With r2SCAN+U, we obtain for FeRuO4 in P2_1/c, no. 14 a mean phonon frequency ⟨ω⟩ for Fe atoms of 225 1/cm, a mean phonon frequency ⟨ω⟩ for Ru atoms of 252 1/cm and a mean phonon frequency ⟨ω⟩ for O atoms of 451 1/cm.
With r2SCAN and HSE06, we obtain for Ba2Cu(PO4)2 in C2/m a strongest infrared line wavenumber of 931 1/cm, an integrated molar absorption coefficient of the strongest IR band of 2228 km/mol, a total infrared intensity of 7521 km/mol and a highest polar LO phonon frequency of 1155 1/cm.
Calculations on NiGaAlO4 in Imma, no. 74 (at T = 300 K) with r2SCAN+U yield a lattice contribution to the thermal conductivity parallel to a of 38 W/m·K, a lattice thermal conductivity along the b axis of 40 W/m·K and a c-axis phonon thermal conductivity kph of 40 W/m·K.
Calculations on BaSr2AlO4F in I4/mcm, no. 140 (at T = 600 K) with DFT-r2SCAN yield a median mean free path (MFP) of heat-conducting phonons of 6.2 nm, a median vg (heat carriers) of 2.8 km/s and a κ-weighted median phonon relaxation time of 2.5 ps.